crystal  system  method  remark  Gibbs energy of activation at 25 °C taken as the largest increase from the reactants or any preceding minimum [kJ mol⁻¹]
aqueous cleavage of the Ge-O bond of Ge(GeH3)3-OH (a cluster model of germanium) by F⁻  3 further explicit waters, etchant at 1 mol/L, an alternative to the lowest path found, associative path  ωB97M-V/SMD//B3LYP-D4  this method missed its lab check; rough, as a constrained structure stands in for a saddle  85.4